Computed values

tetragonal Li4NpO5 [I4/m] was studied in HSE06, where its magnetic moment per atom equals 0.10 μ_B/atom. Within HLE17, monoclinic MnHgCl2 [C2/m] is found to have a magnetic moment per atom of 0.00 μ_B/atom. orthorhombic TiMnFePt [Pmmm] (+1.2% uniaxial strain parallel to [001]) was studied in AM05, where its magnetic moment per atom equals 1.12 μ_B/atom. tetragonal MgV2F12 [I-42d] was studied in r²SCAN, where its magnetic moment per atom equals 0.00 μ_B/atom. CoNi5 [P4/mmm] (+0.5% biaxial strain in the (001) plane) was studied in r²SCAN, where its magnetic moment per atom equals 0.92 μ_B/atom. Within GGA-PBEsol, Cu2NiO2 [C2/c] (spins parallel) is found to have a magnetic moment per atom of 0.40 μ_B/atom. Within vdW-DF-cx, tetragonal Hf4Fe3Rh [P4/mmm] is found to have a magnetic moment per atom of 0.09 μ_B/atom. Cr2Ga2SeS5 [Cm] (spins ferromagnetic) was studied in rev-vdW-DF2, where its magnetic moment per atom equals 0.60 μ_B/atom. η-manganese(II) nitride (moments aligned ferromagnetically) was studied in r²SCAN, where its magnetic moment per atom equals 2.11 μ_B/atom. Within GGA-PBEsol, orthorhombic CaNiF5 [Immm] (remark: doubtful: it relaxed to a cell whose proportions differ from the given one's by over 8%) is found to have a magnetic moment per atom of 0.00 μ_B/atom. tetragonal Fe4IrNiSi2 [P-4m2] was studied in HSE06, where its magnetic moment per atom equals 1.41 μ_B/atom. Within r²SCAN, tetragonal ferric arsenate [I4_1/a] (6 GPa) is found to have a magnetic moment per atom of 0.83 μ_B/atom. Within rVV10, NdOAt [P4/nmm] is found to have a magnetic moment per atom of 1.00 μ_B/atom. Within r2SCAN+D3(BJ), HfPtVS6 [P-31c] is found to have a magnetic moment per atom of 0.11 μ_B/atom. ZrNbCrC [P-6m2] was studied in r²SCAN, where its magnetic moment per atom equals 0.47 μ_B/atom. trigonal W2MnTe4Se2 [P3m1] was studied in HSE06 (remark: not the ground state), where its magnetic moment per atom equals 0.33 μ_B/atom.